AlSiO3 (P-31m) was studied in BEEF-vdW, where its heat of formation equals -2.7 eV atom⁻¹.
InCs₂Br₂Cl₃ (No. 42) was studied in TPSS (remark: doubtful: it includes the strain energy of another functional's geometry), where its heat of formation equals -1.6 eV atom⁻¹.
Bi₂Ni₄Sb₂AsP₃ (No. 1) was studied in DFT-r2SCAN, where its heat of formation equals -0.1 eV atom⁻¹.
Within DFT-r2SCAN, In₄MnMgSe₇S (No. 8) (remark: doubtful: it includes the strain energy of another functional's geometry) is found to have a heat of formation of -0.8 eV atom⁻¹.
Within DFT-PBEsol, ZnPd₃Mg₂ (No. 123) is found to have a heat of formation of -0.7 eV atom⁻¹.
SnHf₂SiO₈ (No. 44) was studied in DFT-r2SCAN, where its heat of formation equals -3.0 eV atom⁻¹.
GaZn₂Rh (No. 194) was studied in optB88-vdW (remark: doubtful: it includes the strain energy of another functional's geometry), where its heat of formation equals -0.3 eV atom⁻¹.
Within DFT-HSE06, MgGaAlSe2Te2 (P1) is found to have a heat of formation of -0.8 eV atom⁻¹.
Within DFT-r2SCAN, Au₂Sc₂Ba₂Te₃Se₃ (No. 6) is found to have a heat of formation of -1.4 eV atom⁻¹.
Sr6AlGaO2 (Fm-3m) was studied in MACE-MPA-0 (machine-learned potential), where its heat of formation equals -1.2 eV atom⁻¹.
Within HSE06+D3(BJ), Hf₂Te₃Se₃ (No. 6) is found to have a heat of formation of -1.0 eV atom⁻¹.
Within SCAN+rVV10, CuIrS2 (C2/m) (remark: doubtful: it includes the strain energy of another functional's geometry) is found to have a heat of formation of -0.4 eV atom⁻¹.
AuCo₂V₂ (No. 127) was studied in DFT-HSE06 (remark: doubtful: it includes the strain energy of another functional's geometry), where its heat of formation equals 0.2 eV atom⁻¹.
Within MACE-MPA-0 (machine-learned potential), ZnNiHf₂N (No. 129) is found to have a heat of formation of -0.9 eV atom⁻¹.
Zn₄MgS₄Te (No. 160) was studied in DFT-HSE06, where its heat of formation equals -1.0 eV atom⁻¹.
Within r2SCAN+D4, In2Al5GaTeSe3S4 (Cm) (remark: doubtful: it includes the strain energy of another functional's geometry) is found to have a heat of formation of -0.8 eV atom⁻¹.
RbCsSb₂S₄ (No. 5) was studied in DFT-PBEsol, where its heat of formation equals -0.7 eV atom⁻¹.
CsSnBi (P63mc) was studied in PET-MAD-S 1.6 (machine-learned potential), where its heat of formation equals -0.4 eV atom⁻¹.
W₅As₄ (No. 87) was studied in r2SCAN+SOC (remark: doubtful: it includes the strain energy of another functional's geometry), where its heat of formation equals 0.0 eV atom⁻¹.
ZnTe (P63mc) was studied in DFT-r2SCAN, where its heat of formation equals -0.6 eV atom⁻¹. Measurements on ZnTe (F-43m) find a formation enthalpy of -28.1 kcal/mol (298 K).
Within r2SCAN+SOC, UBC (Cmcm) (remark: doubtful: it includes the strain energy of another functional's geometry) is found to have a heat of formation of -0.6 eV atom⁻¹.
Ni₃Zr₂Hf₂As₈ (No. 115) was studied in WC (remark: doubtful: it includes the strain energy of another functional's geometry), where its heat of formation equals -0.8 eV atom⁻¹.
Within MS2, Pt7Zn2 (P-31m) (remark: doubtful: it includes the strain energy of another functional's geometry) is found to have a heat of formation of -0.3 eV atom⁻¹.
Al₄N₃P (No. 156) was studied in PET-MAD-S 1.6 (machine-learned potential), where its heat of formation equals -1.2 eV atom⁻¹.